vacant O site in amorphous InGaZnO4 (168-atom cell, configuration 7) was studied in HSE06 (remark: a learned potential made the glass; not checked against measurements; corrected for the glass's own relaxation), where its long-range diffusion barrier relative to the most stable site, q = +2 equals 1.52 eV.
Within r2SCAN, interstitial H in amorphous In-Ga-Zn-O with an In:Ga:Zn atomic ratio of 1:3:2 (168-atom cell, configuration 4) (remark: a learned potential made the glass; the activation energy is too high, to judge by measurements) is found to have a long-range diffusion barrier relative to the most stable site, q = +1 of 1.33 eV.
interstitial H in amorphous In-Ga-Zn-O with an In:Ga:Zn atomic ratio of 3:1:1 (168-atom cell, configuration 1) was studied in HSE06 (remark: a learned potential made the glass; the activation energy is too high, to judge by measurements), where its long-range diffusion barrier relative to the most stable site, q = +1 equals 1.30 eV.
interstitial H in amorphous In-Ga-Zn oxide (In:Ga:Zn = 2:3:1) (174-atom sample no. 1) was studied in r2SCAN (remark: a learned potential made the glass; the activation energy is too high, to judge by measurements), where its long-range diffusion barrier relative to the most stable site, q = +1 equals 1.36 eV.
oxygen vacancy in amorphous indium–gallium oxide (In:Ga atomic ratio 2:1) (180-atom cell, configuration 3) was studied in r2SCAN (remark: a learned potential made the glass; not checked against measurements), where its long-range diffusion barrier relative to the most stable site, q = +2 equals 1.10 eV.